scandium chloride ScCl₃ (No. 148) | GLLB-SC | harmonic average of the effective mass of holes over crystal directions: 1.624 m_0
Li5Cl3Br2 (R-3m) | RPBE | computed largest energy gap near the Fermi level: 5.672 eV | computed energy separation between the highest filled and lowest empty states: 5.672 eV
gallium selenide GaSe (No. 187), point defect Ga_Se⁰ (site 1 of 2), 32-atom supercell, Ga-rich conditions | MACE-MPA-0+D3(BJ) (machine-learned potential) | ΔEf: 1.5 eV
copper indium aluminum oxide Cu₂InAlO₄ (No. 12), point defect Pd_Cu, x_Pd = 12.5% | GGA-PBE | lattice parameter a: 11.75 angstrom | b lattice parameter: 3.091 angstrom | unit-cell edge length c: 5.481 angstrom | average bond length at the dopant site (2 nearest neighbors): 2.028 angstrom | relative variation of the volume per atom: 0.539 %